- CdSe(10-10) with a Ta overlayer: DFT (r2SCAN) interfacial energy γ 0.29 J/m²
- Hg in Ru: DFT (r2SCAN) concentration coefficient of the stacking fault energy (SFE) -49.164 mJ/m² per at.%, stacking fault energy at zero solute concentration 702.062 mJ/m², solute misfit volume 5.719 Å³
- Pnma PdSi(011) on F-43m CdS(110): r2SCAN+rVV10 with HSE06 band edges (remark: this method failed a lab check: a barrier's change between two metals on one substrate) barrier height Φ_Bn 0.18 eV, barrier height Φ_Bp 1.93 eV
- substitutional Bi on Ge or Si sites at the Ge/Si0.25Ge0.75(001) interface, 1.59×10¹⁴/cm²: DFT (r2SCAN) (remark: the alloy is an ordered stand-in) substitutional impurity energy on the germanium site in the bulk region of Si0.25Ge0.75, referenced to the principal interface site 0.00 eV, substitutional impurity energy on the silicon site in the bulk region of Si0.25Ge0.75, referenced to the principal interface site 0.04 eV, ΔE (replacing Si in Si0.25Ge0.75 atomic layer 6, with respect to the main interface site) 0.04 eV, site energy for Ge-site substitution in the third atomic plane of Si0.25Ge0.75 (referenced to the main interfacial site) 0.00 eV, energy change on moving the impurity from the main interface site to the Ge site in the second atomic layer of Si0.25Ge0.75 0.00 eV, relative energy E_rel at the germanium site in the 1st atomic plane of Si0.25Ge0.75 (main interface site taken as zero) 0.03 eV